Calculated properties

Formula, Space group, Case, Method, Result, experiment
α-BaAlF5, -, -, r²SCAN, density 4.59 g/cm³; energy above competing phases -6 meV/atom; cohesive energy 5.50 eV/atom, "density 4.53 g/cm³ (α, orthorhombic, powder)"
LaMgSnH, P-6m2, -, r²SCAN, energy above competing phases 44 meV/atom, -
SbS2, C2/m, -, r2SCAN+rVV10, density 4.08 g/cm³; cohesive energy 3.21 eV/atom, -
Li7Lu2Ir3, P4/mmm, -, r²SCAN, mean ε2 of the transitions between bands from 800 to 2500 nm 30.6; mean absorption of a small sphere in water from 700 to 1350 nm 5.2 μm² per μm³; mean absorption of a small sphere in water from 400 to 700 nm 36.5 μm² per μm³, -
wolframite InTaO4, -, -, r²SCAN, mean lattice thermal conductivity with one isotope of each element at 300 K by the Boltzmann equation in r2SCAN 12.75 W/(m K); share of the heat-carrying phonons' scattering that is by four-phonon collisions at 300 K by the Boltzmann equation in r2SCAN 4 %, -
Pa2HO3, P-4m2, -, r²SCAN, volume 13.5 Å³ per atom, -
Dy4Ge3S12, R3c, temperature: 300, Boltzmann equation in r2SCAN, "mean lattice thermal conductivity at 300 K by the Boltzmann equation in r2SCAN 0.53 W/(m K); lattice thermal conductivity in its worst direction at 300 K by the Boltzmann equation in r2SCAN 0.41 W/(m K); ratio of the best direction's lattice thermal conductivity to the worst's at 300 K by the Boltzmann equation in r2SCAN 1.85; mean width of the phonons, as a share of their frequency, in r2SCAN at 300 K 3.3 %; share of the lattice thermal conductivity that is tunnelling between modes in r2SCAN at 300 K 44 %", -
Ni2PdAgN, P4/mmm, -, r²SCAN, density 9.48 g/cm³; cohesive energy 4.15 eV/atom; states at Fermi level 0.474 per eV per atom, -
Li2GeWO6, C2, -, r²SCAN, calculated least direct gap 3.27 eV, -
CsRb2I6Br, Cm, -, r2SCAN+rVV10, energy of formation -1.07 eV per atom, -
TaZnAl, Imma, -, GGA-PBE, energy of formation -0.25 eV per atom, -
Ba2ThMn2Sb4, C2/m, -, HSE, calculated least direct gap 0.57 eV, -